DFT results

r²SCAN with semicore states predicts that a Zn atom (bonded to 4 O at 1.94 to 2.12 Å) in amorphous InGaZnO_x (In/Ga/Zn molar ratio 1/3/2) (defect-free, melt-quenched sample 1) (remark: such values missed their lab check; a learned potential made the glass) has a ⁶⁷Zn quadrupole coupling C_Q (eQV_zz/h) of 27.9 MHz.
LAK on r²SCAN geometries predicts that a Zn atom (neighbours O at 2.00, 2.07, 2.09 and 2.15 Å; H at 1.66 Å; nearest metal Zn at 2.85 Å; 1.66 Å from the defect) at interstitial H (charge -1; as H on metal; nearest metals Zn at 1.7 Å, Zn at 1.7 Å, Ga at 2.5 Å, Zn at 3.0 Å and Ga at 3.2 Å) in amorphous InGaZnO_x (In/Ga/Zn molar ratio 1/1/2) (remark: such values missed their lab check; a learned potential made the glass; usually not the lowest form at this charge) has a ⁶⁷Zn quadrupole coupling C_Q (eQV_zz/h) of 26.5 MHz and a η (EFG) of 0.33.
HSE06 on r²SCAN geometries gives a Zn atom (bonded to 4 O; 3.16 Å from the defect) at interstitial H (charge +1; as a hydroxyl; nearest metals Zn at 2.3 Å, In at 2.6 Å, In at 2.8 Å, In at 2.9 Å and Zn at 3.2 Å) in amorphous In-Zn oxide (In:Zn = 1:2) (remark: such values missed their lab check; a learned potential made the glass) a ⁶⁷Zn quadrupole coupling C_Q (eQV_zz/h) of 21.2 MHz.
r2SCAN gives a Zn atom (bonded to 5 O; 3.49 Å from the defect) at interstitial H (charge -1; as H on metal; nearest metals Ga at 1.6 Å, Ga at 2.0 Å, Zn at 2.6 Å, Zn at 3.1 Å and In at 3.3 Å) in amorphous In-Ga-Zn oxide (In:Ga:Zn = 2:1:3) (remark: such values missed their lab check; a learned potential made the glass; usually not the lowest form at this charge; the sign means little, as η is near 1) a ⁶⁷Zn quadrupole coupling C_Q (eQV_zz/h) of -14.8 MHz and a η (EFG) of 0.99.
HSE06 on r²SCAN geometries gives a Zn atom (bonded to 4 O at 1.89 to 2.05 Å) in amorphous In-Ga-Zn oxide (In:Ga:Zn = 1:1:4) (defect-free, quenched sample 2) (remark: such values missed their lab check; a learned potential made the glass) a ⁶⁷Zn quadrupole coupling C_Q (eQV_zz/h) of -23.0 MHz.
LAK on r²SCAN geometries predicts that a Zn atom (neighbours O at 1.92, 2.10 and 2.11 Å; H at 1.58 Å; nearest metal Ga at 2.94 Å; 1.58 Å from the defect) at an O vacancy holding one H (charge -1; as H on metal; the missing O was bonded to 1 Ga and 3 Zn; nearest metals Zn at 2.0 Å, Ga at 2.0 Å, In at 2.1 Å, Zn at 2.8 Å and Ga at 2.9 Å) in amorphous InGaZnO4 (cooled at 3 K/ps) (remark: such values missed their lab check; a learned potential made the glass; metals trap two of the electrons, and in HSE06 such forms are almost never as stable as charge +1) has a ⁶⁷Zn quadrupole coupling C_Q (eQV_zz/h) of -38.3 MHz and a η (EFG) of 0.88.
LAK on r²SCAN geometries gives a Zn atom (bonded to 4 O; 2.40 Å from the defect) at interstitial H (charge -1; as a hydroxyl; nearest metals Zn at 2.4 Å, Zn at 2.5 Å, Ga at 2.8 Å, Ga at 2.9 Å and Zn at 2.9 Å) in amorphous In-Ga-Zn oxide (In:Ga:Zn = 1:3:6) (remark: such values missed their lab check; a learned potential made the glass; it may ionize in a larger cell; metals trap two of the electrons, and in HSE06 such forms are almost never as stable as charge +1) a ⁶⁷Zn quadrupole coupling C_Q (eQV_zz/h) of -18.0 MHz.
HSE06 on r²SCAN geometries gives a Zn atom (bonded to 4 O at 1.91 to 2.13 Å) in amorphous InGaZnO_x (In/Ga/Zn molar ratio 10/1/1) (defect-free, melt-quenched sample 1) (remark: such values missed their lab check; a learned potential made the glass) a ⁶⁷Zn quadrupole coupling C_Q (eQV_zz/h) of 29.0 MHz.
HSE06 on r²SCAN geometries predicts that a Zn atom (bonded to 4 O; 3.91 Å from the defect) at an O vacancy holding one H (charge -1; as H on metal; the missing O was bonded to 3 In and 1 Ga; nearest metals Ga at 1.6 Å, In at 2.2 Å, In at 2.4 Å, In at 2.5 Å and Ga at 3.4 Å) in amorphous In-Ga-Zn oxide (In:Ga:Zn = 2:1:2) (remark: such values missed their lab check; a learned potential made the glass; it may ionize in a larger cell; metals trap two of the electrons, and in HSE06 such forms are almost never as stable as charge +1; includes a lasting rearrangement of the glass) has a ⁶⁷Zn quadrupole coupling C_Q (eQV_zz/h) of 19.6 MHz.
LAK on r²SCAN geometries gives a Zn atom (bonded to 4 O; 2.84 Å from the defect) at interstitial H (charge -1; as H on metal; nearest metals Zn at 1.6 Å, Zn at 1.8 Å, Zn at 2.8 Å, Zn at 3.2 Å and Ga at 3.3 Å) in amorphous gallium-zinc oxide (1:2 Ga:Zn) (remark: such values missed their lab check; a learned potential made the glass; usually not the lowest form at this charge; includes a lasting rearrangement of the glass) a ⁶⁷Zn quadrupole coupling C_Q (eQV_zz/h) of 16.6 MHz.
HSE06 on r²SCAN geometries predicts that a Zn atom (bonded to 5 O at 1.94 to 2.48 Å) in amorphous InGaZnO_x (In/Ga/Zn molar ratio 3/1/2) (defect-free, melt-quenched sample 4) (remark: such values missed their lab check; a learned potential made the glass) has a ⁶⁷Zn quadrupole coupling C_Q (eQV_zz/h) of -25.0 MHz.
LAK on r²SCAN geometries predicts that a Zn atom (bonded to 4 O; 2.96 Å from the defect) at an O vacancy holding one H (charge +1; as H on metal; the missing O was bonded to 2 Ga and 2 Zn; nearest metals Zn at 1.8 Å, Zn at 2.0 Å, Ga at 2.5 Å, Zn at 3.0 Å and Ga at 3.0 Å) in amorphous gallium-zinc oxide (1:1 Ga:Zn) (remark: such values missed their lab check; a learned potential made the glass) has a ⁶⁷Zn quadrupole coupling C_Q (eQV_zz/h) of -22.7 MHz.
HSE06 on r²SCAN geometries gives a Zn atom (bonded to 4 O; to 5 O without the defect; 2.26 Å from the defect) at an O vacancy holding one H (charge +1; as H on metal; the missing O was bonded to 3 In and 1 Zn; nearest metals In at 2.1 Å, In at 2.3 Å, Zn at 2.3 Å, In at 2.4 Å and Zn at 3.2 Å) in amorphous In-Ga-Zn oxide (In:Ga:Zn = 4:2:3) (remark: such values missed their lab check; a learned potential made the glass) a ⁶⁷Zn quadrupole coupling C_Q (eQV_zz/h) of -25.1 MHz.
LAK on r²SCAN geometries gives a Zn atom (bonded to 4 O; 3.69 Å from the defect) at interstitial H (charge -1; as a hydroxyl; nearest metals In at 2.6 Å, In at 2.6 Å, In at 2.8 Å, Zn at 3.1 Å and In at 3.2 Å) in amorphous InGaZnO_x (In/Ga/Zn molar ratio 2/2/1) (remark: such values missed their lab check; a learned potential made the glass; metals trap two of the electrons, and in HSE06 such forms are almost never as stable as charge +1; includes a lasting rearrangement of the glass) a ⁶⁷Zn quadrupole coupling C_Q (eQV_zz/h) of 16.9 MHz.
r²SCAN with semicore states gives a Zn atom (bonded to 5 O at 2.00 to 2.27 Å) in amorphous InGaZnO_x (In/Ga/Zn molar ratio 2/1/1) (defect-free, melt-quenched sample 2) (remark: such values missed their lab check; a learned potential made the glass) a ⁶⁷Zn quadrupole coupling C_Q (eQV_zz/h) of -21.3 MHz.
HSE06 on r²SCAN geometries predicts that a Zn atom (bonded to 4 O; 3.99 Å from the defect) at an O vacancy holding two H (charge 0; as two H on metals; the missing O was bonded to 1 In and 3 Zn; nearest metals Zn at 2.1 Å, Zn at 2.1 Å, Zn at 2.3 Å, In at 2.3 Å and Zn at 3.2 Å) in amorphous indium-zinc oxide (1:3 In:Zn) (remark: such values missed their lab check; a learned potential made the glass) has a ⁶⁷Zn quadrupole coupling C_Q (eQV_zz/h) of -17.8 MHz.